Computed values

As dangling bond, one As, one Ga and one In backbond, near the Al$_{2}$O$_{3}$/In$_{0.5}$Ga$_{0.5}$As(001) interface with As-terminated In$_{0.5}$Ga$_{0.5}$As, 1.3 Å into the In0.5Ga0.5As from interface 1, the upper As-terminated (001) face of In0.5Ga0.5As against Al2O3, total charge 0, reaction: As-H + HF → As-F + H2 / r²SCAN (remark: one path at one site in one model; an end point may not be fully relaxed; not checked against measurements) / FS energy vs. lone neutral passivated center and HF(g): 0.12 eV / reaction energy referenced to isolated reactants, with the products fully separated: -0.27 eV
a Si dangling bond (backed by two O and one Si) near the interface of SiO2 on Si(110), 1.4 Å into the amorphous SiO2 from interface 1, total charge 0, reaction: Si-H + HF → Si-F + H2 / r²SCAN (remark: one path at one site in one model; the products have a lower arrangement; not checked against measurements) / FS energy vs. lone neutral passivated center and HF(g): -0.99 eV
a Si dangling bond (backed by two Si and one O) near the interface of HfO2/SiO2 on Si(001), 0.5 Å into the Si from interface 4, the lower (001) face of Si against SiO2, total charge 0, reaction: among the atoms of Si-H + HF, a step that breaks Si-H, O-H and Hf-F and forms Si-F, Hf-H and H-H / HISS (remark: one path at one site in one model; not checked against measurements) / FS energy vs. lone neutral passivated center and HF(g): -1.38 eV / reaction energy referenced to isolated reactants, with the products fully separated: -1.22 eV
a Ga dangling bond (backed by three N) near the interface of Si3N4 on the polar faces of Al0.25Ga0.75N, 0.6 Å into the Al0.25Ga0.75N from interface 1, the metal face, (0001), of Al0.25Ga0.75N against Si3N4, total charge 0, reaction: Ga-H + HF → Ga-F + H2 / r²SCAN (remark: one path at one site in one model; the bonds that change differ from those named; not checked against measurements) / FS energy vs. lone neutral passivated center and HF(g): -0.65 eV / reaction energy referenced to isolated reactants, with the products fully separated: -1.47 eV
a Si dangling bond (backed by two Ge and one Si) near the interface of HfO2/SiO2 on Si0.75Ge0.25(001) strained to Si, 0.6 Å into the Si0.75Ge0.25 from interface 4, the lower (001) face of Si0.75Ge0.25 against SiO2, total charge 0, reaction: Si-H + HF → Si-F + H2 / HISS (remark: one path at one site in one model; the products have a lower arrangement; not checked against measurements) / FS energy vs. lone neutral passivated center and HF(g): -0.21 eV
SiO2 on Si0.75Ge0.25(001) strained to Si, Si dangling bond (backed by two Si and one Ge, a centre of the Pb family) near the interface, 0.9 Å into the Si0.75Ge0.25 from interface 1, total charge 0, reaction: Si-H + HF → Si-F + H2 / r2SCAN+rVV10 (remark: one path at one site in one model; the products have a lower arrangement; not checked against measurements) / FS energy vs. lone neutral passivated center and HF(g): -0.95 eV
•Ga≡N3 defect near the interface of SiO$_{2}$ on polar-face GaN, 0.7 Å into the GaN from interface 1, the Ga face, (0001), of GaN against SiO2, total charge 0, reaction: Ga-H + HF → Ga-F + H2 / HISS (remark: one path at one site in one model; the H2 is bound to the site; an end point may not be fully relaxed; the path dips below its end; not checked against measurements) / FS energy vs. lone neutral passivated center and HF(g): -0.75 eV